DFT results

We ran r²SCAN on Hf2Ge [P-62m, #189] and found that its ε2^inter(0.5 eV) is 40, its ε2^inter(0.75 eV) is 24, its ε2^inter(1 eV) is 19, its ε2^inter(1.25 eV) is 20, its ε2^inter(1.5 eV) is 27 and its ε2^inter(2 eV) is 27.
When MgPd2Si [Cmcm, #63] is calculated with r²SCAN, the heat of formation is -0.69 eV/atom.
We ran r²SCAN on Nb2V5Mo5 [C2/m, #12] and found that its 44 component of the elastic stiffness tensor in Voigt notation is 101 GPa, its 55 component of the elastic stiffness tensor in Voigt notation is 59.8 GPa, its 66 component of the elastic stiffness tensor in Voigt notation is 56.6 GPa, its 15 component of the elastic stiffness tensor in Voigt notation is -35.0 GPa, its 25 component of the elastic stiffness tensor in Voigt notation is 20.5 GPa and its 35 component of the elastic stiffness tensor in Voigt notation is 17.1 GPa.
When Co3(N2H4)2(N3)6 [P21/c] is calculated with r²SCAN, the μ_0M_s is 0.29 T.
We ran r²SCAN shifted to the HSE06 gap on Sr3LuRhO6 [R-3c, #167] and found that its energy at which direct absorption first reaches 1 per micrometre is 4.27 eV, its calculated excess of the optical onset over the energy gap is 0.18 eV, its energy at which direct absorption first reaches 10 per micrometre is 4.39 eV, its direct contribution to the absorption coefficient at 589 nm is 0.00 per μm and its ideal solar cell efficiency for a 0.5 μm thick absorber with direct absorption only is 0.0 %.
When VAlB4 [P6/mmm, #191] is calculated with r²SCAN, the shear modulus is 183 GPa, the Young's modulus E is 431 GPa, the Poisson's ratio σ is 0.18, the ρ is 4.11 g cm⁻³, the bulk modulus B is 218 GPa and the universal anisotropic index is 1.1.
When Y4RuRh [C2/c, #15] is calculated with r²SCAN, the Vzz at the Ru nucleus is -12.9 ×10²¹ V/m², the EFG asymmetry parameter η at the Ru site is 0.18, the magnitude of CQ(Ru) is 144 MHz, the Ru NQR frequency ν_NQR (highest line) is 42.9 MHz, the Vzz at the Rh nucleus is 7.37 ×10²¹ V/m² and the EFG asymmetry parameter η at the Rh site is 0.59.
When Mg14MnAl [Amm2, #38] is calculated with r²SCAN, the heat of formation is 0.02 eV/atom.
When GaSn4Te5 [Immm, #71] is calculated with r²SCAN+rVV10, the number of 5s electrons per tellurium atom in filled states is 1.8, the DOS-weighted average of E − EF over occupied Te 5s states is -11.38 eV, the number of 5p electrons per tellurium atom in filled states is 4.2 and the DOS-weighted average of E − EF over occupied Te 5p states is -2.94 eV.
When Ti8NiCu3 [P4/mmm, #123] is calculated with r²SCAN, the plasma frequency is 2.87 eV, the rms electron group velocity at EF is 2.97 ×10⁵ m/s, the bulk resistivity × electron mean free path is 20.3 ×10⁻¹⁶ Ω m², the lowest free-carrier plasma energy is 2.47 eV, the highest plasma frequency ωp in any direction is 3.05 eV and the ρλ product along the best axis is 16.9 ×10⁻¹⁶ Ω m².
When the 193Ir Mössbauer spectrum of Y5Ir4Ag [P4/mmm, #123] is calculated with r²SCAN, the mean IS (vs. metallic Ir) is 1.50 mm/s.
When Th3P2N2 [R-3m, #166] is calculated with r²SCAN+SOC, the spin-orbit splitting energy Δ0 of the valence band is 0.14 eV, the VB spin splitting is 0.00 meV, the coefficient α of the SOC-induced valence-band spin splitting is 0.00 eV Å, the conduction band spin-splitting energy is 0.00 meV and the coefficient α of the linear-in-k spin splitting in the conduction band is 0.00 eV Å.